We ran HSE06 on AlGa3C2O2 [Fmm2] and found that its E_f is -0.81 eV atom⁻¹.